Task: estimate the DFT (r2SCAN) result for Mn2FeRu (space group P4/mmm).
Answer: ΔH_f -0.04 eV/atom

Task: estimate the hybrid DFT (HSE06) result for Cs4MnFe3O8 (space group P42/m).
Answer: site magnetic moment (max.) 3.73 μB, J_s 0.04 T and E(lowest non-FM order) − E(FM) -210 meV per magnetic atom

Q: What does r²SCAN+rVV10 give for the LaMnAsTe(001) surface (space group I-4m2)?
A: The E_surf is 0.43 J m-2.

Task: estimate the G0W0 with the Wannier-Mott model (from r²SCAN) result for C6H2O2N4Se9S2 (space group C2) (remark: with the binding by the Wannier-Mott model).
Answer: calculated optical gap E_opt from G_0W_0 plus the Bethe-Salpeter equation 2.17 eV and lowest direct excitonic transition energy from G₀W₀ and the Bethe–Salpeter equation 2.27 eV